DFT results

GFN1-xTB (tight binding) gives the point defect Va_C^0 (site 2 of 2) in Si7C3 (I-4m2) (cell size N_atoms = 50) an average DOS within approximately ±0.4 eV of the Fermi level of 0.118 states/eV per atom.

r2SCAN gives the point defect Va_Se^0 in Y6Ge3Se2Te (C2/m) (cell size N_atoms = 36) an average DOS within approximately ±0.4 eV of the Fermi level of 0.230 states/eV per atom.

r2SCAN predicts that Zr2NbPt9 (P4/mmm) (remark: doubtful: the average over energy may be far from the value at the Fermi level itself, and can even change the other way) has an average DOS within approximately ±0.4 eV of the Fermi level of 0.641 states/eV per atom.

LDA gives the point defect Sr_Y^0 in Sr3Mg4Y (P4/mmm) (cell size N_atoms = 32) an average DOS within approximately ±0.4 eV of the Fermi level of 0.887 states/eV per atom.

optB88-vdW predicts that the point defect P_Bi in BaZn2Bi2 (I4/mmm) (dopant: P, 25%) (remark: doubtful) has an average DOS within approximately ±0.4 eV of the Fermi level of 0.294 states/eV per atom.

r²SCAN+rVV10 predicts that a neutral Nb vacancy (site 4 of 6) in Nb13Au3 (Pmmm) (32-atom cell) has an average DOS within approximately ±0.4 eV of the Fermi level of 0.991 states/eV per atom.

r2SCAN gives the point defect In_Ru^0 (next to 6 In and 3 La) in LaRuIn (P31m) (cell size N_atoms = 27) an average DOS within approximately ±0.4 eV of the Fermi level of 0.672 states/eV per atom.

HSE06 gives FeCo2Ga (Fm-3m) an average DOS within approximately ±0.4 eV of the Fermi level of 0.582 states/eV per atom, a spin polarization near EF of -56.89 % and a largest on-site spin moment of 3.217 μ_B.

optB86b-vdW predicts that Cd substituting for Ta (site 2 of 2) in 6R-TaS2 (R3m) (1 in 8) has an average DOS within approximately ±0.4 eV of the Fermi level of 0.455 states/eV per atom.

PBEsol gives delafossite PdCoO2 an average DOS within approximately ±0.4 eV of the Fermi level of 0.319 states/eV per atom.

PBEsol predicts that Sb substituting for Ge in NbNiGe (I4/mmm) (1 in 10) has an average DOS within approximately ±0.4 eV of the Fermi level of 0.636 states/eV per atom.

PBEsol predicts that Ru2Ag3Cu3 (C2/m) has an average DOS within approximately ±0.4 eV of the Fermi level of 0.745 states/eV per atom.